According to r2SCAN meta-GGA, N substituting for O at the (-111) twin boundary in monoclinic HfO2 (substituting for O 2.9 Å from the boundary plane, charge -1, one solute atom per 1.32 nm²) (remark: not checked against measurements; no finite-size charge correction; the two grains differ in potential) has a segregation energy from a substitutional site in bulk HfO2 (negative if bound) of 0.03 eV.